Calculated properties

Within DFT (r2SCAN), SrIn2Ga in No. 38 is found to have a resistivity times mean free path along worst axis of 27.9 ×10⁻¹⁶ Ω m².
Within DFT (r2SCAN), Sc2Pd3Al9 in No. 15 is found to have a resistivity times mean free path along worst axis of 53.0 ×10⁻¹⁶ Ω m² and a spin polarisation of current of 42 %.